Simulation summary

| Compound | Case | Theory | Remark | ¹⁷O quadrupolar coupling constant C_Q [MHz] | η (EFG) |
|---|---|---|---|---|---|
| InGaZnO4 in a low-density amorphous state at 5.53 g/cm³ | O atom (neighbours Ga at 1.87 Å (which has 4 O), Zn at 2.02 Å (4 O), Zn at 2.05 Å (4 O), Ga at 2.13 Å (4 O); 2.53 Å from the defect) at an O vacancy holding two H (charge 0; as two H on metals; the missing O was bonded to 2 In, 1 Ga and 1 Zn; nearest metals Ga at 1.7 Å, Zn at 2.1 Å, In at 2.5 Å, In at 2.8 Å and Ga at 2.9 Å) | HSE06 on r2SCAN geometries | such values missed their lab check; a learned potential made the glass; the sign means little, as η is near 1 | 2.84 | 0.93 |